| formula | method | lowest second-layer exchange energy [eV] | ΔE for CO adsorption [eV] |
|---|---|---|---|
| Cu/Ir(111) under +1.5% strain at 400 °C | RPBE | 0.88 | -0.797 |